* BaCaBeN₂ (Cmcm, no. 63): r²SCAN average electron effective mass 0.34 mₑ
* BaPtSeO₆ (P312, no. 149): AM05 average electron effective mass 1.09 mₑ
* Mg₂FeH₆ (Fm3̄m, no. 225): r²SCAN average electron effective mass 0.91 mₑ
* CsSrH2F (P4/mmm): PBEsol average electron effective mass 0.43 mₑ
* RaAuTeF (P4/nmm, no. 129): LDA (remark: doubtful: the gap is so narrow that the bands may be inverted) average electron effective mass 0.30 mₑ
* BaO₄I₂ (Ccce, no. 68): PBEsol (remark: doubtful) average electron effective mass 1.17 mₑ
* Ba₂SrAl₂MoO₉ (P3̄m1, no. 164): r2SCAN+D3(BJ)-ATM average electron effective mass 1.30 mₑ
* LiAlS₂ (P4̄m2, no. 115): PBEsol (remark: doubtful) average electron effective mass 0.49 mₑ
* half-Heusler ZrIrSb: r²SCAN average electron effective mass 0.42 mₑ
* Al3P2As (C222): LDA+SOC average electron effective mass 0.30 mₑ
* ordered Na₀.₅Li₀.₅AlO₂ (R3̄m, no. 166), SL with (m, n) = (1, 1): PBEsol average electron effective mass 0.49 mₑ
* Ba₂SmZrO₆ (C2/m, no. 12): PBEsol (remark: doubtful: the gap is so narrow that the bands may be inverted) average electron effective mass 1.84 mₑ
* VCoSi (F4̄3m, no. 216): MS2 average electron effective mass 0.42 mₑ
* ordered In₀.₂₅Al₀.₇₅P₀.₇₅Sb₀.₂₅ (Pmm2, no. 25): r²SCAN average electron effective mass 0.30 mₑ
* Cs₂Al₂Sb₂S (C2/m, no. 12): TM average electron effective mass 0.27 mₑ
* BAl4As4Sb (Imm2): r²SCAN average electron effective mass 0.24 mₑ